Calculated properties

r2SCANh gives triclinic Sr8Sn7TeO24 (P-1, #2) a density ρ of 6.35 g cm⁻³.